DFT results

Compound	Symmetry	Functional	Result	expt.
Zn2Pd3CuCa	Fmm2, orthorhombic	r²SCAN	density 8.216 g/cc; average distance from each atom to its closest neighbor 2.593 Å; a-axis lattice constant 5.144 Å; cell length b 9.270 Å; c-axis length 9.387 Å; average bond length from Cu to its 11 closest atoms 2.771 Å	-
Hf8Sb3As	Amm2	r²SCAN	density 12.24 g/cc; average distance from each atom to its closest neighbor 2.849 Å; a-axis lattice constant 5.750 Å; cell length b 5.748 Å; c-axis length 15.34 Å; average bond length from As to its 9 closest atoms 2.894 Å	-
Pd10SeS	P-1, triclinic	r²SCAN	density 10.75 g/cc; average distance from each atom to its closest neighbor 2.483 Å; a-axis lattice constant 5.035 Å; cell length b 5.337 Å; c-axis length 6.976 Å; average bond length from Se to its 8 closest atoms 2.599 Å	-
Mg3CaGe8O20	Pm, monoclinic	r²SCAN	density 5.110 g/cc; average distance from each atom to its closest neighbor 1.880 Å; a-axis lattice constant 7.326 Å; cell length b 5.649 Å; c-axis length 7.962 Å; ∠(a, c) of the conventional cell 90.12 degrees	-
SnSiGe4C2	Pm, monoclinic	r²SCAN	density 5.741 g/cc; average distance from each atom to its closest neighbor 2.085 Å; a-axis lattice constant 5.521 Å; cell length b 2.733 Å; c-axis length 8.848 Å; ∠(a, c) of the conventional cell 92.12 degrees	-
SnSr3Ba3GeO2	R-3m, rhombohedral	r²SCAN	density 5.109 g/cc; average distance from each atom to its closest neighbor 2.836 Å; a-axis lattice constant 7.449 Å; c-axis length 18.23 Å; average bond length from Sn to its 12 closest atoms 3.723 Å; average bond length from Ge to its 12 closest atoms 3.723 Å	-
NaAgGa2Se4	I-4	PBEsol	density 4.764 g/cc; average distance from each atom to its closest neighbor 2.495 Å; a-axis lattice constant 6.198 Å; c-axis length 10.64 Å; average bond length from Ag to its 4 closest atoms 2.650 Å; average bond length from Na to its 4 closest atoms 2.780 Å	-
HfTi3MoIr3	C2/c	r²SCAN	density 13.23 g/cc; average distance from each atom to its closest neighbor 2.698 Å; a-axis lattice constant 6.354 Å; cell length b 12.44 Å; c-axis length 6.317 Å; ∠(a, c) of the conventional cell 90.21 degrees	-
ZrO2	Pbcn	HSE06	density 5.507 g/cc; average distance from each atom to its closest neighbor 2.043 Å; a-axis lattice constant 4.961 Å; cell length b 5.727 Å; c-axis length 5.231 Å; average bond length from Zr to its 6 closest atoms 2.106 Å	ZrO2 (baddeleyite, P21/c): density = 5.69 g/cm³ (pigment, specific gravity)
SnGa2NiAg2La3	Amm2, orthorhombic	r²SCAN	density 7.546 g/cc; average distance from each atom to its closest neighbor 2.863 Å; a-axis lattice constant 4.216 Å; cell length b 12.96 Å; c-axis length 7.646 Å; average bond length from Sn to its 12 closest atoms 3.194 Å	-
CoFeB2	Pmc2_1, orthorhombic	PBEsol	density 7.428 g/cc; average distance from each atom to its closest neighbor 1.951 Å; average bond length from Fe to its 7 closest atoms 2.107 Å; average bond length from Co to its 7 closest atoms 2.099 Å	-
Au2CuLa	Cmcm, orthorhombic	r²SCAN	density 11.48 g/cc; average distance from each atom to its closest neighbor 2.827 Å; a-axis lattice constant 6.751 Å; cell length b 11.32 Å; c-axis length 4.518 Å; average bond length from Au to its 12 closest atoms 3.122 Å	-
TiTa3P4	C2, monoclinic	r²SCAN	density 9.450 g/cc; average distance from each atom to its closest neighbor 2.513 Å; a-axis lattice constant 4.698 Å; cell length b 11.38 Å; c-axis length 4.697 Å; ∠(a, c) of the conventional cell 90.11 degrees	-
Ba2Sr2Ga12Al3In	I4mm	r²SCAN	density 5.483 g/cc; average distance from each atom to its closest neighbor 2.790 Å; a-axis lattice constant 6.420 Å; c-axis length 21.79 Å; average bond length from Al to its 5 closest atoms 2.631 Å; average bond length from In to its 5 closest atoms 2.783 Å	-
KCsO8BrCl	R3m, rhombohedral	HSE06	density 3.066 g/cc; average distance from each atom to its closest neighbor 1.789 Å; a-axis lattice constant 5.946 Å; c-axis length 22.04 Å; average bond length from Cl to its 4 closest atoms 1.433 Å	-
AuNa5Br3Cl	Cm, monoclinic	HSE06	density 3.713 g/cc; average distance from each atom to its closest neighbor 2.921 Å; a-axis lattice constant 13.98 Å; cell length b 4.169 Å; c-axis length 10.37 Å; ∠(a, c) of the conventional cell 119.7 degrees	-